DFT results

Q: What does RPBE give for the MnP-type NiSi(010)/7 B atoms per nm²/MnP-type NiSi(010) junction (layers listed bottom to top, close-packed directions aligned) (remark: the same calculation in r2SCAN missed its lab check; an idealized interface)?
A: The lowest work of separation over all cuts is 2.77 J/m^2.

Q: What does r2SCAN+rVV10 on rev-vdW-DF2 geometries give for an ordered monolayer of the phosphonic acid C8H19O3P (R-PO(OH)2 → RPO3H* + ½ H2, R = octyl) on bare Co(0001) (3.81 molecules per nm², 1 per cell) (remark: not checked against measurements; uncertain by about 0.2 μB)?
A: The ΔM_spin of the FM slab upon adsorption is 0.4 μB per molecule.

Q: What does scalar-relativistic r2SCAN give for an isolated pair of neutral Y and Os atoms (lowest electronic state found, head-on collision, by centre-of-mass energy) (remark: not checked against measurements)?
A: The distance of closest approach at 300 eV is 0.942 angstrom, the distance of closest approach at 1000 eV is 0.707 angstrom and the distance of closest approach at 3000 eV is 0.519 angstrom.

Q: What does rev-vdW-DF2 give for the reaction Si(CH3)(OC(CH3)(CHC(CH3)(O)))* → SiOC(CH3)(CHC(CH3)(O))* + CH3* on Mo(110) (remark: this method missed its lab check)?
A: The forward barrier Ea,fwd, referenced to the adsorbed reactant is 1.20 eV.

Q: What does optB88-vdW//rev-vdW-DF2 give for the CH3C(CH2)CH3/Ru(10-15) adsorption system (remark: the same calculation in rev-vdW-DF2 missed its lab check)?
A: The adsorption energy E_ads (negative = bound) is -1.77 eV and the E_form using CH4 gas and H2 gas as references is 1.50 eV.

Task: estimate the DFT-r2SCAN result for the Σ35 (513)[11-2] symmetric tilt grain boundary in bcc Ta (remark: this method missed its lab check; may depend on the cell's size).
Answer: GBE 1.548 J/m^2 and interface excess volume per area 0.24 angstrom

Task: estimate the harmonic transition-state theory on r2SCAN+rVV10//rev-vdW-DF2 result for CCHCHC(ads) → 2 CHC(ads) on TiN(100) with N/Ti termination (remark: the same calculation in rev-vdW-DF2 missed its lab check on barriers; a much lower path may exist).
Answer: log10 k_fwd (s⁻¹) at 200 °C -4.4, log10 k_fwd (s⁻¹) at 300 °C -0.8, log10 k_fwd (s⁻¹) at 400 °C 1.7 and base-10 logarithm of the per-site reverse rate constant in s⁻¹ at 300 °C and unit coverages 2.6

Q: What does r2SCAN with HSE06 band edges give for gold replacing germanium (AuGe) in zincblende GeSi (remark: a charge may not be stable; a further charge may be stable)?
A: The lowest thermodynamically stable charge state is -2 e.

Task: estimate the LAK on r2SCAN geometries result for an O atom (bonded to 2 Ga and 1 Zn; to 1 In, 2 Ga and 1 Zn without the defect; 2.19 Å from the defect) at an O vacancy (charge +2; the missing O was bonded to 1 In, 2 Ga and 1 Zn; nearest metals In at 2.2 Å, Ga at 2.2 Å, Ga at 2.4 Å, Zn at 3.1 Å and Ga at 3.2 Å) in amorphous 4:2:3 indium-gallium-zinc oxide (remark: such values missed their lab check; a learned potential made the glass; the structure isn't a minimum in HSE06).
Answer: NQCC C_Q for ¹⁷O 4.77 MHz

Q: What does r2SCAN+rVV10 on r2SCAN geometries give for the recoil ejection of F from the surface of fluorinated monoclinic HfO2(001), with 7.6 bridging F per nm² (primary knock-on atom F in the topmost position, 2 F–Hf bonds to the slab, directed along the normal toward vacuum, 1.06 nm² cell, 0 K) (remark: not checked against measurements)?
A: The vertical dissociation energy for removing a neutral fluorine atom at fixed geometry is 7.41 eV.

Task: estimate the PBEsol on HSE06 geometries result for interstitial O in bixbyite In2O3 (Ia-3) (charge -1, spin 1/2, about C1 symmetry, nucleus: In with 7 O at 2.15 to 2.42 Å, 2.15 Å from the atom with the most spin) (remark: this charge is never the stable one; the isotropic part lacks core polarization).
Answer: isotropic hyperfine coupling constant a_iso for ¹¹⁵In -96.5 MHz and axial hyperfine parameter b for indium-115 (with A∥ = a + 2b) -2.45 MHz

Q: What does DFT-HSE06 give for N on O's site in a stack of amorphous HfO2 between TaN(001) electrodes with 4.8 more O per nm² (2.1 Å from the electrode's outer plane at interface 1, at a site bonded to 2 Hf + 1 Ta, 8.0×10¹³ per cm²) (remark: one site in one model)?
A: The number of electrons the electrode gains from the defect, from Bader analysis is -0.32 and the Bader charge of the N atom is -1.60 e.

Task: estimate the rev-vdW-DF2 result for NO(ads) on Al3Sc(111) with Al/Sc termination.
Answer: shortest adsorbate-to-substrate N–Al bond distance 1.91 angstrom, shortest adsorbate-to-substrate N–Sc bond distance 2.16 angstrom, shortest adsorbate-to-substrate O–Sc bond distance 1.97 angstrom and nitrogen–oxygen bond length in the adsorbate 1.42 angstrom

Task: estimate the ωB97M-V//r2SCAN+rVV10 result for the reaction [C2H3O2]* + RuCpEt(CO)2 → [C2H3O2]Ru(C5H5)Et(CO)* + CO (RuCpEt(CO)2 = dicarbonyl(cyclopentadienyl)(ethyl)ruthenium) at a full inhibitor layer of acetic acid (bound by AcOH + NH2* → C2H3O2* + NH3; 4.3 per nm²), less one molecule per cell, on amorphous Si3N4 with 4.3×10¹⁴ cm⁻² NH2 and 4.3×10¹⁴ cm⁻² NH (1.16 nm² supercell) (remark: not checked against measurements; its edge-sharing tetrahedra may be unusually reactive; one patch of a glass that a learned potential made; the slab has a lower form).
Answer: adsorbed-product state energy with respect to the isolated reactants 0.65 eV and energy of the separated products relative to the separated reactants 0.90 eV

Q: What does optB88-vdW//rev-vdW-DF2 give for the decomposition of adsorbed Si(CH3)2(OC(CH3)(CHC(CH3)(O))) to adsorbed acetylacetonate and adsorbed Si(CH3)2 on Ir(111) (acac: acetylacetonate) (remark: the same calculation in rev-vdW-DF2 missed its lab check)?
A: The forward barrier Ea,fwd, referenced to the adsorbed reactant is 0.79 eV.

Q: What does RPBE on rescaled r2SCAN geometries give for a freestanding (10-10) thin film (t = 0.84 nm) of hexagonal MoP (P-6m2) (thickness: 6 atomic layers, termination: asymmetric (P on top), adsorbate: H (ordered, top side only), coverage: 9.7 atoms/nm²) (remark: this method missed its lab check on elements' work functions)?
A: The electron work function W, mean of the top and bottom sides is 3.98 eV.